Compound  Case  Method  Remark  Surface reaction barrier starting from the adsorbed state [eV]  TS energy relative to separated reactants [eV]
TiN(111), with a full layer of O in the places of the next N, and H on one O in three, carrying the product of O-H* + MoO2Br2 → O-MoO2Br* + HBr  reaction MoO2Br* + H2 → MoHOBr(OH)*, 0.93 nm² cell  rev-vdW-DF2//r2SCAN+rVV10  not checked against measurements; a higher saddle may lie on the way; other bonds change too; the reference surface relaxed to a lower form  1.34  1.27
SiO₂(101) in the α-cristobalite phase functionalized with Si-H groups at 4.9 nm⁻²  reaction Si-H* + RuCp2 → Si-Ru(C5H5)* + CpH (RuCp2 = bis(cyclopentadienyl)ruthenium), 1.63 nm² surface unit cell  ωB97M-V//r2SCAN+rVV10  r2SCAN+rVV10 missed its lab check on barriers  2.73  2.18
a-HfO₂ slab with 6.7 surface OH per nm²  reaction OctSH → C8H17S* + H* (by S-H scission; OctSH = 1-octanethiol), 2.39 nm² surface unit cell  HSE06-D3(BJ)//r2SCAN+rVV10  r2SCAN+rVV10 missed its lab check on barriers; one patch of a glass that a learned potential made  0.39  -1.37